Calculated properties

Within ensemble Monte Carlo (on r2SCAN's valleys corrected by HSE06, with an input set by hand), Ag2ZnSiO4 (Pc) (bands: hse06, direction: fastest, kelvin: 600, field: 100, length: 50, screening: 0.01) (remark: with an input chosen by hand) is found to have a maximum of the electron velocity–field curve at 600 K of 1.30 10⁷ cm/s, a field E at which electron vd reaches 90% of v_max at 600 K of 28 kV/cm, a field of maximum electron drift velocity E_peak (T = 600 K) of 39 kV/cm, a drop in electron drift velocity from its peak to its value at twice the peak field at 600 K of 25 %, a 600 K electron drift velocity under an applied field of 100 kV/cm of 0.82 10⁷ cm/s and a mean electron energy ⟨E⟩ (F = 100 kV/cm, T = 600 K) of 1.84 eV.